Computed values

gas-phase ion-pair formation e⁻ + SiH3(OMe) → SiH2(OMe)⁺ + H⁻ + e⁻; PBE0-D3(BJ)//ωB97X-D3(BJ) (remark: not checked against measurements); thermochemical threshold at 0 K 10.25 eV
InGaZnO4 (amorphous, quench rate = 270 K/ps), O atom (bonded to 2 In and 1 Ga; 2.67 Å from the defect) at interstitial H (charge -1; as a hydroxyl; nearest metals Ga at 2.3 Å, Ga at 2.8 Å, In at 3.3 Å, In at 3.3 Å and In at 3.6 Å); HSE06 on r2SCAN geometries (remark: such values missed their lab check; a learned potential made the glass; metals trap two of the electrons, and in HSE06 such forms are almost never as stable as charge +1); C_Q(¹⁷O) 2.90 MHz
reaction W((CH3)3CN)2(N(CH3)2)* → W((CH3)3CN)(N(CH3)2)* + (CH3)3CN* on W(110); harmonic transition-state theory on rev-vdW-DF2 (remark: this method missed its lab check on barriers); log10 k_fwd (s⁻¹) at 200 °C 2.3; log10 k_fwd (s⁻¹) at 300 °C 4.1; log10 k_fwd (s⁻¹) at 400 °C 5.3; log10 of the reverse rate coefficient in s⁻¹ per surface site at 300 °C, for unit coverages of the reacting species -7.3
Cu(100) (clean surface), reaction MoOCl4 → MoOCl3* + Cl*, 1.01 nm² cell; r2SCAN+rVV10 (remark: not checked against measurements); final-state energy with products adsorbed, relative to reactants at infinite separation -3.82 eV
clean α-Al2O3(0001), C atom (bonded to H, O and 2 C; one of 4 alike) of intact adsorbed Ti(OiPr)4, coverage 0.73 per nm²; r2SCAN on r2SCAN+rVV10 geometries; ground-state partial charge on C from Bader analysis 0.49 e; Q_Bader of C (final state, incl. core-hole charge) -0.59 e; adsorbate's uptake of Bader electrons in response to core ionisation (overstates the charge transfer) 0.15; initial-state ΔBE(C 1s) range across like atoms (max − min) 0.47 eV
gaseous InMe3(OMe2), name: (dimethyl ether)trimethylindium; ωB97M-V without VV10//ωB97X-D3(BJ) (remark: not checked against measurements); isotropic static electronic polarizability 16.3 Å3
RuO3 on the (0001) surface of ruthenium; rev-vdW-DF2; ΔZPE_ads 0.05 eV; total net Bader charge summed over the adsorbate atoms -1.12 e; work function change upon adsorption at one adsorbate per 1.02 nm² 0.08 eV; wavenumber of the stiffest harmonic adsorbate mode 715 1/cm
gas-phase dissociation SnMe(CF3)⁻ → SnMe⁻ + CF3; ωB97M-V//ωB97X-D3(BJ) (remark: not checked against measurements); E_diss at 0 K 3.17 eV
polar Pca2₁ phase of HfO2 with 3.12 cat.% Ca and compensating vacancies on 1.56% of O sites, (111) film at +1% biaxial strain, one quasi-random Hf31CaO63 cell, uniform polarization reversal with the polar and spacer layers swapping roles; r2SCAN (remark: the same calculation in r2SCAN+rVV10 missed its lab check; another path to the same state is lower; real films switch at far lower fields); homogeneous-switching coercive field from the path's steepest slope, forward 12.5 MV/cm; homogeneous-switching coercive field from the path's steepest slope, backward 10.9 MV/cm
clean TiN (100) facet, reaction APTES → Si(OEt)2(C3H8N)* + OEt* (APTES = (3-aminopropyl)triethoxysilane), 1.16 nm² cell, gas at 10 Pa; transition-state theory on optB88-vdW//r2SCAN+rVV10 (remark: r2SCAN+rVV10 missed its lab check on sticking probabilities; crowded by its periodic images; the product is barely a minimum); log10 of the backward rate constant (s⁻¹) at 250 °C 11.9
MgCu4In (space group F-43m, no. 216); RPBE; unit cell dimension a 7.1672 angstrom; vs lab value: a = 7.059 Å (X-ray diffraction)
H-occupied O vacancy in amorphous In-Zn oxide with In:Zn = 5:1; DD-PBE0 (remark: a learned potential made the glass; not checked against measurements); SD over sites of the vacancy-filling reaction energy per H atom, H2 gas as source, charge +2 before and +1 after filling, E_F = E_CBM 0.50 eV; SD over sites of the vacancy-filling reaction energy per H atom, H2 gas as source, charge 0 before and +1 after filling, E_F = E_CBM 0.60 eV
a-SiO2 with an OH site density of 4.1 sites/nm², reaction [C4H9O3P]H* + HfCl4 → [C4H9O3P]HfCl3* + HCl at a full inhibitor layer of butylphosphonic acid (bound by BuPO3H2 + OH* → PC4H10O3* + H2O; 3.4 per nm²), 1.45 nm² cell, gas at 10 Pa; transition-state theory on r2SCAN+rVV10 (remark: not checked against measurements; a chelated product may be lower; an unconfirmed saddle; one patch of a glass that a learned potential made; the slab has a lower form; with estimated vibrations); log10 of the backward rate constant (s⁻¹) at 250 °C 11.9
GaAs (F-43m) with a substitutional germanium concentration of 1.4×10²¹ cm⁻³ (6.25% of the arsenic sublattice), periodic array of neutral dopants, at the undoped r2SCAN lattice, no spin-orbit coupling; TASK on r2SCAN geometries (remark: the same calculation in HSE06 missed its lab check); calculated doping-induced band gap change between the host-like band edges -0.062 eV
gaseous TeCl(NMe2)⁻, doublet, anion of: chloro(dimethylamido)tellurium; ωB97X-D3(BJ); Te Hirshfeld charge -0.07 e; Cl Hirshfeld charge -0.64 e; Hirshfeld (stockholder) charge on the dimethylamido moiety -0.29 e; integrated spin density on the Te atom (Hirshfeld partitioning) 0.71; integrated spin density on the Cl atom (Hirshfeld partitioning) 0.06; sum of Hirshfeld atomic spin populations over the dimethylamido ligand 0.23
the reaction CH3OH* + F* → CH3O* + HF* on Ir(111); r2SCAN+rVV10//rev-vdW-DF2 (remark: the same calculation in rev-vdW-DF2 missed its lab check; a lower minimum lies just before the saddle; the top lies below the separated reactants or products); transition-state energy relative to the separately adsorbed reactants 0.30 eV